Calculated properties

TaLuRa2O6 [Fm-3m, cubic], gap: own, wavelength: 266, thickness: 500 by r2SCAN with independent particles and PBE0's gap, at 266 nm → refractive index at 266 nm (for photon energies below the direct gap) 2.18, double refraction at 266 nm (if that is longer than the direct-gap wavelength) 0.000
Li2ZnAl2(CN2)5 [C222], gap: own, wavelength: 266, thickness: 500 by r2SCAN with independent particles and B3LYP's gap, at 266 nm → refractive index at 266 nm (for photon energies below the direct gap) 1.90, double refraction at 266 nm (if that is longer than the direct-gap wavelength) 0.795